1. MgCr₂F₁₂ (P1̄): r2SCAN+U+rVV10 electron mass within layers 7.5 m_e, electron density of states mass 6.6 m_e, effective density of conduction states at 300 K 4.2e+20 per cm³, distance to the next conduction band of its spin 0.00 eV, distance to the conduction bottom of the other spin 0.88 eV, hole mass 8.4 m_e
2. LiUSn₂S₅ (Cmc2₁): r2SCAN+rVV10 electron mass within layers 10 m_e, electron density of states mass 7.1 m_e, effective density of conduction states at 300 K 4.8e+20 per cm³, distance to the next conduction band of its spin 0.00 eV, hole mass 0.69 m_e, hole mass within layers 0.62 m_e
3. AuAlTe₂ (Ibam): r2SCAN+rVV10 electron mass within layers 0.22 m_e, electron density of states mass 0.25 m_e, effective density of conduction states at 300 K 3.1e+18 per cm³, distance to the next conduction band 1.11 eV, hole mass 0.38 m_e, hole mass within layers 0.35 m_e
4. CdS₆I₂ (C2/m): r2SCAN+rVV10 electron mass within layers 1.0 m_e, electron density of states mass 1.2 m_e, effective density of conduction states at 300 K 3.3e+19 per cm³, distance to the next conduction band 0.61 eV, hole mass 3.7 m_e, hole mass within layers 2.7 m_e
5. ordered InSe₀.₇₅S₀.₂₅ (Pmn2₁): r2SCAN+rVV10 electron mass within layers 0.50 m_e, electron density of states mass 0.49 m_e, effective density of conduction states at 300 K 8.7e+18 per cm³, distance to the next conduction band 0.59 eV, hole mass 1.0 m_e, hole mass within layers 1.2 m_e
6. CrNpSe4 (P2/m): r2SCAN+rVV10 electron mass within layers 1.8 m_e, electron density of states mass 3.8 m_e, effective density of conduction states at 300 K 1.9e+20 per cm³, distance to the next conduction band of its spin 0.10 eV, hole mass 3.8 m_e, hole mass within layers 2.5 m_e
7. GeO (Imm2): r2SCAN+rVV10 electron mass within layers 0.62 m_e, electron density of states mass 1.8 m_e, effective density of conduction states at 300 K 5.9e+19 per cm³, distance to the next conduction band 0.47 eV, hole mass 1.3 m_e, hole mass within layers 2.8 m_e
8. PaZrI₄ (Cm): r2SCAN+rVV10 electron mass within layers 5.8 m_e, electron density of states mass 8.2 m_e, effective density of conduction states at 300 K 5.9e+20 per cm³, distance to the next conduction band of its spin 0.14 eV, hole mass 2.6 m_e, hole mass within layers 2.7 m_e
9. RbMo2O2F9 (P2/c): r2SCAN+rVV10 electron mass within layers 18 m_e, electron density of states mass 17 m_e, effective density of conduction states at 300 K 1.8e+21 per cm³, distance to the next conduction band 0.00 eV, hole mass 24 m_e, hole mass within layers 33 m_e
10. C₆H₈I₄N₄Pb (C2/c): r2SCAN+rVV10 electron mass within layers 4.4 m_e, electron density of states mass 6.6 m_e, effective density of conduction states at 300 K 4.3e+20 per cm³, distance to the next conduction band 0.01 eV, hole mass 0.36 m_e, hole mass within layers 0.24 m_e
11. Cm₄O₃Br₄ (Pmm2): r2SCAN+rVV10 electron mass within layers 1.6 m_e, electron density of states mass 2.1 m_e, effective density of conduction states at 300 K 7.7e+19 per cm³, distance to the next conduction band of its spin 0.08 eV, distance to the conduction bottom of the other spin 0.03 eV, hole mass 3.1 m_e
12. SnVBr₄ (P2/m): r2SCAN+U+rVV10 electron mass within layers 0.75 m_e, electron density of states mass 1.5 m_e, effective density of conduction states at 300 K 4.5e+19 per cm³, distance to the next conduction band of its spin 0.46 eV, distance to the conduction bottom of the other spin 0.05 eV, hole mass 2.1 m_e